Calculated properties

According to the study of doping limits (r²SCAN, against HSE06's band edges), BiSrLi (No. 62) has a n-type doping limit below the conduction-band bottom of -0.254 eV and a p-type doping limit above the valence-band top of -0.93 eV.
According to r²SCAN+U, CrNi8Zn7O16 (No. 12) has a magnetic moment of 0.0 μB/atom.
At the HSE06, as a correction to r²SCAN+rVV10 level, the NbK2F6(0001) surface (No. 164) shows an ionisation energy by HSE06 of 4.29 eV and an electron affinity by HSE06 of 1.86 eV.
At the r²SCAN level, the (111) surface of HoZr3Ir2 (Fd-3m) (slab: large) shows an adsorption energy of F by r2SCAN of -3.123 eV.
According to r²SCAN, Os2TbSi2 (No. 139) (remark: 4f moments left out) has a magnetic moment of 0.0 μB/atom.
At the r²SCAN level, the In3CuZr5(0001) surface (No. 189) shows a surface energy of 1.6 J/m2.
At the HSE06 with spin-orbit coupling level, BiInSr (No. 62) shows a calculated band gap of 0.0 eV.
At the r²SCAN level, TiPtZn2 (Fm-3m) (no spin) shows a formation energy of -0.5 eV/atom.
According to r²SCAN+U, Mo12In11YO48 (No. 65) has a formation energy of -2.0 eV/atom.
According to r²SCAN, NbPd6In (P4/mmm) has a calculated band gap of 0.0 eV.
According to r²SCAN, the (021) surface of HfTa11Si24 (C2) has a surface energy of 2.3 J/m2.
At the r²SCAN level, Rb2NaZn2H5C4O14 (No. 14) shows a magnetic moment of 0.0 μB/atom.
At the HSE06 with spin-orbit coupling where it matters, at 300 K level, Zn2HgSe3 (No. 9) shows a density-of-states mass of the holes in HSE06 of 0.74 mₑ.
According to HSE, RbHgNO3Cl2 (No. 194) has a calculated band gap of 5.0 eV.
At the r²SCAN level, ZnNi2Ge2 (No. 164) shows a magnetic moment of 0.0 μB/atom.
At the r²SCAN level, NbRuB3 (Cmcm) shows a formation energy of -0.6 eV/atom.
At the r²SCAN level, NiPuC2 (No. 38) shows a formation energy of -0.2 eV/atom.
At the r²SCAN+rVV10 level, LiNaS (No. 129) shows a density of 1.99 g/cm³, an energy above competing phases of -16 meV/atom and a cohesive energy of 3.35 eV/atom.
At the r²SCAN+rVV10 level, a neutral Se vacancy in SnGaCuSe4 (No. 82) (μ_Se at the Se-rich limit) shows a formation energy of 1.9 eV.
According to r²SCAN, Na2Sn2Se3 (I213) has a density of 4.50 g/cm³, an energy above competing phases of 42 meV/atom and a cohesive energy of 3.11 eV/atom.
According to r²SCAN, iron platinum (FePt) (No. 166) has an energy of the cheapest swap of two unlike atoms of -0.40 eV.
At the r²SCAN+D4 level, ordered SiSe0.875S0.125 (No. 2) shows a shear modulus of 20 GPa and a Young's modulus of 48 GPa.
At the r²SCAN level, the ordered Mg0.25Cd0.75S(1 0 0) surface (No. 215) shows a surface energy of 0.7 J/m2.
At the r²SCAN level, Ca5LaPd6 (Amm2) (no spin) shows a volume of 24 Å³/atom.
According to r²SCAN+rVV10, WTeSe (No. 12) has a density of 9.03 g/cm³, an energy above competing phases of 16 meV/atom, a cohesive energy of 4.88 eV/atom and a states at Fermi level of 0.23 per eV per atom.
According to r²SCAN+rVV10, ordered HgSe0.25S0.75 (No. 215) has a volume of 26 Å³/atom.
At the the study of a defect (r²SCAN, against HSE06's band edges) level, a substitutional Zn impurity in cubic diamond (carbon) shows a defect's formation energy in mid-gap, under the growth that favours it of 9.51 eV.
At the LDA level, Ta5Ge3B (No. 193) shows a formation energy of -0.5 eV/atom.
According to GW (G0W0 from r²SCAN), Ta7InO19 (No. 188) (start: r²SCAN) has a calculated band gap of 3.9 eV.
According to r²SCAN+rVV10, the HgBaGeTe4(3 1 1) surface (No. 40) has a surface energy of 0.4 J/m2.
At the r²SCAN+rVV10 level, SmTlTe2 (No. 166) shows a shear modulus of 21 GPa and a Young's modulus of 53 GPa.
At the HSE06+D3 level, CaSnCl4 (C2/m) shows a calculated band gap of 3.8 eV.